First-principles data

Formula & Space group & System & Functional & Remark & Result \\
\hline
Rh4MoZr5 & P4/mmm & - & DFT-HSE06 & - & DOS within ~0.2 eV of EF 0.634 states/eV per atom \\
AlIn5AsSb5 & Cm & neutral In_Sb (site 4 of 5), 36-atom supercell, referenced to the pure elements & optB88-vdW & doubtful: it includes the strain energy of another functional's geometry & formation energy E_f 1.44 eV \\
SnNi2Yb & Pm-3m & - & TPSS & doubtful: it includes the strain energy of another functional's geometry & heat of formation -0.26 eV/atom \\
NiSc7I12 & R-3 & neutral I_i, 40-atom supercell & DFT-HSE06 & doubtful & computed largest gap near EF 0.488 eV; computed HOMO-LUMO energy gap ΔEHL 0.488 eV \\